1. monoclinic HgVBr2 (P2/c, monoclinic): r2SCAN+U+rVV10 conduction-band effective mass along c 0.25 mₑ, electron effective mass along the b axis 0.31 mₑ, electron effective mass along [100] 1.5 mₑ